{"formula": "InCdPt", "sg": "#166", "xc": "r²SCAN", "density [g/cm³]": 10.74, "cohesive energy [eV/atom]": 3.52, "states at Fermi level [per eV per atom]": 0.40}
{"formula": "HfSb2O6", "sg": "P3", "xc": "r2SCAN+rVV10", "density [g/cm³]": 7.12, "energy above competing phases [meV/atom]": 178, "cohesive energy [eV/atom]": 5.42}
{"formula": "InPtCa2", "sg": "#225", "xc": "r²SCAN", "density [g/cm³]": 6.76, "energy above competing phases [meV/atom]": 175, "cohesive energy [eV/atom]": 3.71, "states at Fermi level [per eV per atom]": 0.52}
{"formula": "Ta2OsPtSn2", "sg": "I-42d", "xc": "r²SCAN", "density [g/cm³]": 13.59, "energy above competing phases [meV/atom]": -33, "cohesive energy [eV/atom]": 6.48}
{"formula": "3R-RhCuO2", "xc": "r²SCAN", "density [g/cm³]": 7.04, "energy above competing phases [meV/atom]": -39, "cohesive energy [eV/atom]": 4.56}
{"formula": "TlCu2Se2", "sg": "I4/mmm", "xc": "r2SCAN+rVV10", "density [g/cm³]": 7.86, "energy above competing phases [meV/atom]": -48, "cohesive energy [eV/atom]": 3.52, "states at Fermi level [per eV per atom]": 0.43}
{"formula": "Ga2CaF6", "sg": "#14", "xc": "r²SCAN", "density [g/cm³]": 2.52, "cohesive energy [eV/atom]": 4.53}
{"formula": "B2 thorium monotelluride", "experiment": "density = 10.61 g/cm³ (CsCl type, X-ray density)", "xc": "r²SCAN", "density [g/cm³]": 10.36, "cohesive energy [eV/atom]": 5.35, "states at Fermi level [per eV per atom]": 0.431}
{"formula": "LiGe", "sg": "#166", "experiment": "LiGe (I41/a): density = 3.75 g/cm³", "xc": "r²SCAN", "density [g/cm³]": 3.66, "energy above competing phases [meV/atom]": 83, "cohesive energy [eV/atom]": 2.95, "states at Fermi level [per eV per atom]": 0.11}
{"formula": "InCd2Ca3", "sg": "#123", "xc": "r²SCAN", "density [g/cm³]": 4.55, "energy above competing phases [meV/atom]": 8, "cohesive energy [eV/atom]": 2.25, "states at Fermi level [per eV per atom]": 0.49}
{"formula": "ThCr2Si2-type Co2SrP2", "sg": "#139", "xc": "r2SCAN+rVV10", "density [g/cm³]": 5.46, "energy above competing phases [meV/atom]": -72, "cohesive energy [eV/atom]": 4.66, "states at Fermi level [per eV per atom]": 0.48}
{"formula": "Cs2BiReO6", "sg": "C2/c", "xc": "r²SCAN", "density [g/cm³]": 5.01, "energy above competing phases [meV/atom]": 61, "cohesive energy [eV/atom]": 4.59}
{"formula": "Ru2ThP2", "sg": "#139", "xc": "r²SCAN", "density [g/cm³]": 9.70, "cohesive energy [eV/atom]": 6.14, "states at Fermi level [per eV per atom]": 0.491}
{"formula": "Zn3Li2Si", "sg": "#194", "xc": "GGA-PBE", "density [g/cm³]": 4.23, "energy above competing phases [meV/atom]": 44, "cohesive energy [eV/atom]": 2.01, "states at Fermi level [per eV per atom]": 0.22}
{"formula": "NBrO3", "sg": "C2", "xc": "r2SCAN+D4", "density [g/cm³]": 2.85, "energy above competing phases [meV/atom]": 123}
{"formula": "Sc2MgO4", "sg": "#74", "xc": "r²SCAN", "density [g/cm³]": 3.59, "energy above competing phases [meV/atom]": 74, "cohesive energy [eV/atom]": 6.55}